Task: estimate the transition-state theory on optB88-vdW//r2SCAN+rVV10 result for the reaction MoOF4 → MoOF3* + F* on clean Mo(110) (1.12 nm² cell, gas at 10 Pa) (remark: r2SCAN+rVV10 missed its lab check on sticking probabilities; an upper limit; no saddle was found).
Answer: log10 of the reaction probability per collision (250 °C) 0.0

Q: What does transition-state theory with Eckart tunneling on ωB97M-V//ωB97X-D3(BJ) give for the gas-phase reaction Ru(chd)(CO)2 + B(OH)(OSiH3)2 → RuH(OB(OSiH3)2)(chd)(CO)2 (second reactant: a molecular model of boron's hydroxyl; surface modeled: silica; chd: 1,3-cyclohexadiene) (remark: not checked against measurements)?
A: The log10 of the reaction probability per collision (100 °C, high-pressure limit) is -16.3, the log10 of the reaction probability per collision (200 °C, high-pressure limit) is -14.4, the log10 of the reaction probability per collision (300 °C, high-pressure limit) is -13.1 and the log10 of the reaction probability per collision (400 °C, high-pressure limit) is -12.1.